[r²SCAN+rVV10] In₈Bi₄Se₃S (C222, no. 21) (remark: doubtful: it includes the strain energy of another functional's geometry): mixing energy relative to In₂BiSe and In₂BiS in the I41/amd structure = 1.462 meV atom⁻¹